When Si-H cleavage by OH⁻(aq) in Si(SiH₃)₃-H (cluster model for Si) (1 M etchant, 2 more waters treated explicitly, associative channel) is calculated with DLPNO-CCSD(T)/CBS//B3LYP-D4 plus ωB97M-V/SMD solvation (remark: this method missed its lab check), the free energy of the pre-reaction complex with respect to the isolated reactants at 25 °C is 32.7 kJ/mol, the G(TS1) − G(separated reactants) for Si–O formation at 25 °C is 45.8 kJ/mol, the free-energy difference at 25 °C (first intermediate, an adduct, minus separated reactants) is 26.3 kJ/mol, the Gibbs free energy of TS2 (Si–H bond cleavage) relative to the separated reactants at 25 °C is 75.6 kJ/mol, the relative free energy of the bond-cleaved second intermediate bearing a new group on its center (25 °C, sum of isolated reactants set to zero) is 59.3 kJ/mol and the Gibbs free energy of the product complex relative to the separated reactants at 25 °C is -52.7 kJ/mol.